* Ca5Ir3O12 (P-62m): r²SCAN (remark: only rough, in a semimetal) ratio of the second-largest to the largest principal plasma energy 0.03
* CaLa₂PdAu₅In₃ (#119): r²SCAN ratio of the second-largest to the largest principal plasma energy 1, fraction of incident solar radiation absorbed by a flat surface 28 %, light transmittance τ_v of a layer of thickness 10 nm under daylight illumination 48 %, localized surface plasmon resonance quality factor −ε_1/ε_2 at 633 nm 1.61, reflectivity R(λ = 633 nm) 76 %, 633 nm reflectivity contrast between light polarizations 1 points